DFT results

* an N vacancy with added H near the interface of Si3N4 on the polar faces of GaN, 6.0 Å into the GaN from interface 2, the N face, (000-1), of GaN against Si3N4: r2SCAN (remark: one site in one model; the passivant doesn't stay bonded at the defect; not checked against measurements) passivation reaction energy relative to H₂ molecules, with the Fermi level at GaN midgap (negative if exothermic) 0.38 eV
* gas-phase reaction Co(OAc)3 → Co(OAc)2 + OAc: a collision-limit estimate on ωB97M(2)//PBE0-D3(BJ) (remark: not checked against measurements) log₁₀ of the upper-bound high-pressure-limit rate coefficient in s⁻¹ at 400 °C -0.7